Simulation summary

At the MACE-MPA-0 (machine-learned potential) level, monoclinic ordered Sn0.75Ge0.25 (space group C2/c, No. 15) shows an atomic volume of 26 A^3/atom.
At the PET-OMat-S (machine-learned potential) level, orthorhombic TiTaWAl9 (space group Fmm2, No. 42) shows a formation energy per atom of -0.3 eV/atom.